Formula, Symmetry, Functional, Volume [Å³/atom]
AsCd4ISe2, I-4, DFT-PBEsol, 30.2